r2SCAN+rVV10 gives monoclinic Na2Zn2(C2O4)3·2H2O in P21/c, no. 14 a formation energy of -1.40 eV per atom.
r2SCAN+rVV10 gives RbIBr2 in P63/mmc a formation energy of -0.98 eV per atom.
r2SCAN meta-GGA gives tetragonal Hf1 Mn2 Pt9 in P4/mmm, no. 123 a formation energy of -0.73 eV per atom.
r2SCAN+U gives monoclinic La15 Ni8 O32 in Cm, no. 8 a formation energy of -2.94 eV per atom.